Simulation summary

F loss from adsorbed Mo(NH₃)F₆ to give Mo(NH₃)F₅* and F* on β-Mo₂N(001) with Mo/N termination by harmonic transition-state theory on r2SCAN+rVV10//rev-vdW-DF2 (remark: the same calculation in rev-vdW-DF2 missed its lab check on barriers; may include the slab's own magnetism; the program warned about an electronic state) => log10 of the forward rate constant in s⁻¹ at 200 °C 11.2, log10 of the forward rate constant in s⁻¹ at 300 °C 11.6, log10 of the forward rate constant in s⁻¹ at 400 °C 11.9, log10 of the reverse rate constant in s⁻¹ at 300 °C, per site at unit coverages 9.6
RuH(PF₂)* → Ru(PF₂)* + H* on Ru(0001) by harmonic transition-state theory on RPBE//rev-vdW-DF2 => log10 of the forward rate constant in s⁻¹ at 200 °C 11.9, log10 of the forward rate constant in s⁻¹ at 300 °C 12.1, log10 of the forward rate constant in s⁻¹ at 400 °C 12.2, log10 of the reverse rate constant in s⁻¹ at 300 °C, per site at unit coverages 12.4
the reaction Al(CH3)ClF* → Al(CH3)Cl* + F* on Al-terminated Al3Ti(110) by harmonic transition-state theory on RPBE//rev-vdW-DF2 => log10 of the forward rate constant in s⁻¹ at 200 °C 7.2, log10 of the forward rate constant in s⁻¹ at 300 °C 8.2, log10 of the forward rate constant in s⁻¹ at 400 °C 8.9, log10 of the reverse rate constant in s⁻¹ at 300 °C, per site at unit coverages 11.2, log10 of the fraction of gas-phase collisions with the surface that lead to reaction at 300 °C -0.5
dissociation of adsorbed Ta(C₂H₄)Cl₄ into adsorbed TaCl₄ and C₂H₄ on the Al-terminated Al₃Ta(110) surface by harmonic transition-state theory on r2SCAN+rVV10//rev-vdW-DF2 (remark: the same calculation in rev-vdW-DF2 missed its lab check on barriers) => log10 of the forward rate constant in s⁻¹ at 200 °C 6.3, log10 of the forward rate constant in s⁻¹ at 300 °C 7.6, log10 of the forward rate constant in s⁻¹ at 400 °C 8.5
CH₃OH* + Cl* → CH₃O* + HCl* on Ir(111) (7.8 Cl/nm² precoverage), in-plane cell area 1.03 nm² by harmonic transition-state theory on RPBE//rev-vdW-DF2 (remark: the layer rearranges into a higher form than its reference, and a lower one may exist; the barrier may be too high, as the path starts above the reactants' lowest state; the search may have missed a lower arrangement of the layer) => 200 °C forward rate constant per site at unit coverages, log10(k/s⁻¹) 3.5, 300 °C forward rate constant per site at unit coverages, log10(k/s⁻¹) 5.2, 400 °C forward rate constant per site at unit coverages, log10(k/s⁻¹) 6.4, log10 of the reverse rate constant in s⁻¹ at 300 °C, per site at unit coverages 6.9
HCOO* → CO₂* + H* on Mo(110) by harmonic transition-state theory on optB88-vdW//rev-vdW-DF2 (remark: the same calculation in rev-vdW-DF2 missed its lab check on barriers) => log10 of the forward rate constant in s⁻¹ at 200 °C 7.5, log10 of the forward rate constant in s⁻¹ at 300 °C 8.5, log10 of the forward rate constant in s⁻¹ at 400 °C 9.3, log10 of the reverse rate constant in s⁻¹ at 300 °C, per site at unit coverages 6.6
reaction Mo((CH3)3CN)2(N(CH3)2)2* → Mo((CH3)3CN)2(N(CH3)2)* + N(CH3)2* on Si-terminated tetragonal MoSi2(112) by harmonic transition-state theory on optB88-vdW//rev-vdW-DF2 (remark: the same calculation in rev-vdW-DF2 missed its lab check on barriers; the saddle has no imaginary mode on a rigid slab; the barrier may be too low, as DFT didn't follow the whole path) => log10 of the forward rate constant in s⁻¹ at 200 °C 9.8, log10 of the forward rate constant in s⁻¹ at 300 °C 10.4, log10 of the forward rate constant in s⁻¹ at 400 °C 10.8, log10 of the reverse rate constant in s⁻¹ at 300 °C, per site at unit coverages -2.9, log10 of the fraction of gas-phase collisions with the surface that lead to reaction at 300 °C 0.0
CHCHO* → CHCO* + H* on Rh(211) by harmonic transition-state theory on r2SCAN+rVV10//rev-vdW-DF2 (remark: the same calculation in rev-vdW-DF2 missed its lab check on barriers; the slab's lower magnetic state isn't used) => log10 of the forward rate constant in s⁻¹ at 200 °C 7.0, log10 of the forward rate constant in s⁻¹ at 300 °C 8.1, log10 of the forward rate constant in s⁻¹ at 400 °C 8.8, log10 of the reverse rate constant in s⁻¹ at 300 °C, per site at unit coverages -0.3
bond-breaking step that turns adsorbed CH₃CHCHC into adsorbed CH₃CCHC plus hydrogen adatom on Co/Si-terminated CoSi(100) by harmonic transition-state theory on optB88-vdW//rev-vdW-DF2 (remark: the same calculation in rev-vdW-DF2 missed its lab check on barriers) => log10 of the forward rate constant in s⁻¹ at 200 °C 6.1, log10 of the forward rate constant in s⁻¹ at 300 °C 7.3, log10 of the forward rate constant in s⁻¹ at 400 °C 8.2, log10 of the reverse rate constant in s⁻¹ at 300 °C, per site at unit coverages 8.8
dissociation of adsorbed AlClF₂ into AlF₂* and Cl* on Al-terminated RuAl(100) by harmonic transition-state theory on r2SCAN+rVV10//rev-vdW-DF2 (remark: the same calculation in rev-vdW-DF2 missed its lab check on barriers) => log10 of the forward rate constant in s⁻¹ at 200 °C -0.3, log10 of the forward rate constant in s⁻¹ at 300 °C 2.0, log10 of the forward rate constant in s⁻¹ at 400 °C 3.7, log10 of the reverse rate constant in s⁻¹ at 300 °C, per site at unit coverages 9.6, log10 of the fraction of gas-phase collisions with the surface that lead to reaction at 300 °C 0.0
surface reaction Al(CH₃CH(CH₂)CH₃)3I(ads) → Al(CH₃CH(CH₂)CH₃)3(ads) + I(ads) on Al₃Sc(111) with mixed Al/Sc termination by harmonic transition-state theory on RPBE//rev-vdW-DF2 (remark: an adsorbate has partly split) => log10 of the forward rate constant in s⁻¹ at 200 °C 12.0, log10 of the forward rate constant in s⁻¹ at 300 °C 12.1, log10 of the forward rate constant in s⁻¹ at 400 °C 12.2
SiClI₃(a) → SiI₃(a) + Cl(a) step on the C49-TiSi₂(021) slab terminated by Si (bulk cell with a < c < b) by harmonic transition-state theory on optB88-vdW//rev-vdW-DF2 (remark: the same calculation in rev-vdW-DF2 missed its lab check on barriers; the path may rise further; only an estimate, as no saddle converged; further bonds break past the saddle) => log10 of the forward rate constant in s⁻¹ at 200 °C 10.1, log10 of the forward rate constant in s⁻¹ at 300 °C 10.5, log10 of the forward rate constant in s⁻¹ at 400 °C 10.7, log10 of the fraction of gas-phase collisions with the surface that lead to reaction at 300 °C -1.0
the reaction SiHF2* → SiHF* + F* on Si-terminated tetragonal WSi2(112) by harmonic transition-state theory on r2SCAN+rVV10//rev-vdW-DF2 (remark: the same calculation in rev-vdW-DF2 missed its lab check on barriers; the surface itself rearranges; no saddle, as the path falls straight to the products) => log10 of the forward rate constant in s⁻¹ at 200 °C 9.6, log10 of the forward rate constant in s⁻¹ at 300 °C 10.0, log10 of the forward rate constant in s⁻¹ at 400 °C 10.2, log10 of the reverse rate constant in s⁻¹ at 300 °C, per site at unit coverages 7.3